Calculated properties

monoclinic AuHf₄Pt₃ in Pm by HSE → calculated band gap 0.00 eV
hexagonal lithium aluminum oxide in P6₃/mmc, at 4 GPa by GLLB-SC → electron band mass 0.57 m_0